{"formula": "CaZn5", "sg": "P6/mmm, No. 191", "xc": "r²SCAN", "ρλ product along [001] [10⁻¹⁶ Ω m²]": 10.89}